{"compound": "EuCu4As2", "space_group": "R-3m", "method": "r²SCAN", "Eu 5d electron count per atom (filled states)": 1.9, "Eu 4f electron count per atom (filled states)": 6.8, "occupied Eu 4f band centre relative to EF [eV]": -0.35, "Cu 3d electron count per atom (filled states)": 9.8, "occupied Cu 3d band centre relative to EF [eV]": -3.21, "As 4s electron count per atom (filled states)": 1.5}